Within r2SCAN ΔSCF on r2SCAN+rVV10 geometries, a surface Ru atom (bonded to 9 Ru, and to 2 C and Cr of the adsorbate; 0.2 Å above the adsorbate-free surface's top heavy atom; one of 3 alike) beside intact adsorbed Cr(CO)6 on Ru(0001) (clean surface) (adsorbate coverage of 0.99 per nm²) (remark: its lab check passed, but had no case like this; at best metastable, as a reacted form is lower) is found to have a Ru 3d5/2 BE (vs. E$_{F}$, one-point calibration to experiment) of 279.71 eV, a binding energy offset of the ruthenium 3d5/2 photoemission peak from the substrate's own peak of -0.28 eV, a ΔBE_initial(Ru 3d5/2) vs. substrate peak of -0.25 eV and a final-state relaxation term in BE(Ru 3d5/2) − BE(substrate Ru 3d5/2) of -0.03 eV.